Calculated properties

Task: estimate the PET-OMat-S (machine-learned potential) result for Pb₂SrTe₂Se (#5).
Answer: max. Γ phonon freq. (computed cell) 137.5 1/cm and alloy formation enthalpy from the Immm parent compounds SrPb₂Te₃ and SrPb₂Se₃ 12.53 meV per atom